Relaxed structures from a DFT study of the aqueous half-reaction [TiCl5(H2O)]⁻ + e⁻ ⇌ [TiCl5(H2O)]²⁻

They can include metastable forms and fragments. Learned potentials proposed many of the starting structures.

A dissolved species (5 Cl, 2 H, 1 O and 1 Ti atoms, charge -2, doublet), relaxed in B3LYP-D4 in a continuum of water:
9
pbc="F F F"
Ti 0.256 -0.541 0.245
Cl 0.207 0.931 2.257
Cl 2.567 0.061 -0.129
Cl 0.781 -2.573 1.47
Cl -2.149 -0.852 0.466
Cl 0.195 -1.632 -1.97
O -0.287 1.33 -0.812
H -0.489 2.024 -0.162
H -1.082 1.252 -1.366

A dissolved species (5 Cl and 1 Ti atoms, charge -2, doublet), relaxed in B3LYP-D4 in a continuum of water:
6
pbc="F F F"
Ti 0.002 -0.02 -0.037
Cl -1.812 0.695 1.297
Cl -0.278 -1.132 -2.077
Cl 0.013 -2.2 1.122
Cl 2.085 0.518 0.934
Cl -0.011 2.138 -1.24

A dissolved species (5 Cl, 2 H, 1 O and 1 Ti atoms, charge -2, doublet), relaxed in B3LYP-D4 in a continuum of water:
9
pbc="F F F"
Ti -0.391 0.261 0.447
Cl -1.828 -1.261 -0.801
Cl -2.229 1.219 1.713
Cl -0.553 1.882 -1.443
Cl 0.086 -1.523 2.084
Cl 1.306 1.645 1.471
O 1.241 -0.598 -0.793
H 1.281 -0.102 -1.629
H 1.087 -1.523 -1.048

A dissolved species (5 Cl, 2 H, 1 O and 1 Ti atoms, charge -2, doublet), relaxed in B3LYP-D4 in a continuum of water:
9
pbc="F F F"
Ti -0.424 0.487 0.028
Cl -2.22 2.082 -0.342
Cl -1.068 -0.027 2.352
Cl -1.734 -1.416 -0.754
Cl 1.154 2.128 0.845
Cl 0.528 0.721 -2.261
O 1.199 -1.008 0.269
H 1.701 -1.061 -0.563
H 0.865 -1.907 0.425

A dissolved species with 12 outer waters (5 Cl, 26 H, 13 O and 1 Ti atoms, charge -2, doublet), relaxed in B3LYP-D4 in a continuum of water:
45
pbc="F F F"
Ti 1.397 -1.678 -0.993
Cl 1.648 -0.84 1.389
Cl 3.316 -0.25 -1.713
Cl 2.741 -3.549 -0.551
Cl -0.726 -2.804 -0.354
Cl 0.96 -2.357 -3.355
O 0.274 0.038 -1.327
H -0.688 0.056 -1.059
H 0.327 0.573 -2.165
O -0.45 -0.5 5.589
H -1.177 -0.371 4.927
H 0.01 0.353 5.628
O 0.055 1.404 -3.638
H 0.859 1.105 -4.128
H -0.654 0.764 -3.874
O 0.839 -2.448 4.094
H 0.478 -1.729 4.666
H 1.21 -1.984 3.319
O 0.146 3.239 0.532
H 1.058 2.88 0.437
H -0.201 3.309 -0.388
O -2.257 0.023 -0.483
H -2.236 -0.939 -0.325
H -1.95 0.416 0.373
O 2.674 2.047 0.477
H 2.927 1.648 -0.379
H 2.417 1.254 0.991
O -1.79 -0.708 -3.736
H -2.159 -0.542 -2.853
H -1.036 -1.313 -3.568
O -1.571 -2.88 2.753
H -0.719 -2.842 3.249
H -1.3 -2.829 1.813
O -2.377 -0.37 3.641
H -2.176 -1.265 3.275
H -1.969 0.246 2.997
O 2.318 0.222 -4.702
H 2.823 0.273 -3.863
H 1.894 -0.656 -4.613
O -0.965 1.048 1.699
H -0.619 1.898 1.315
H -0.202 0.436 1.64
O -0.843 3.484 -2.05
H -0.503 2.775 -2.642
H -1.805 3.361 -2.046

A dissolved species with 12 outer waters (5 Cl, 26 H, 13 O and 1 Ti atoms, charge -2, doublet), relaxed in B3LYP-D4 in a continuum of water:
45
pbc="F F F"
Ti 1.267 -0.915 -0.74
Cl 1.699 0.929 0.959
Cl 3.619 -1.186 -1.045
Cl 1.208 -2.7 0.982
Cl -1.154 -0.51 -0.33
Cl 0.747 -2.501 -2.516
O 1.221 0.604 -2.176
H 1.258 1.546 -1.882
H 0.589 0.607 -2.952
O -3.691 -0.881 -2.424
H -3.875 0.065 -2.64
H -3.044 -0.837 -1.696
O 3.26 -1.903 3.313
H 2.67 -2.188 2.583
H 3.822 -1.214 2.892
O -1.639 2.315 -1.782
H -0.809 2.814 -1.633
H -1.513 1.493 -1.264
O -0.596 -2.655 3.678
H 0.039 -2.138 4.235
H -0.116 -2.762 2.833
O -2.097 -0.506 2.797
H -1.868 -0.493 1.848
H -1.655 -1.324 3.135
O -0.019 1.115 3.682
H -0.825 0.613 3.411
H 0.519 1.129 2.866
O 1.002 3.158 -1.19
H 1.258 2.848 -0.299
H 1.612 3.88 -1.406
O -1.753 -1.516 -4.29
H -2.499 -1.361 -3.661
H -1.044 -1.904 -3.737
O -4.039 1.798 -3.068
H -4.777 2.224 -2.606
H -3.23 2.148 -2.635
O 1.224 -1.027 4.997
H 0.846 -0.215 4.586
H 2.002 -1.26 4.436
O 4.631 0.062 1.835
H 3.791 0.544 1.688
H 4.716 -0.442 1.005
O -0.578 0.966 -4.1
H -1.061 0.113 -4.236
H -1.116 1.468 -3.454
